In6N2AsPSb2 (space group Cm, No. 8) was studied in r²SCAN, where its density of states within about 0.4 eV of the Fermi level equals 0.158 states/eV per atom, its highest zone-centre vibration of the computed cell equals 497.3 cm⁻¹ and its energy of mixing from In3NAsSb and In3NPSb in the P3m1 structure equals 0.372 meV/atom.